Calculations on Al2NP (P-6m2) with MACE-MPA-0+D3(BJ) (machine-learned potential) yield a volume of 15.7 Å³ per atom.